DFT results

Formula & Case & Functional & Remark & FS energy w.r.t. neutral site + H atom at infinite separation [eV] \\
\hline
an O vacancy near the interface of SiO2 on the polar faces of 4H-SiC & 5.2 Å into the amorphous SiO2 from interface 1, the Si face, (0001), of 4H-SiC against SiO2, total charge 0, reaction: Si-Si + a free H atom → Si• + H-Si, or a bridge of H & RPBE & one path at one site in one model; not checked against measurements & -1.23 \\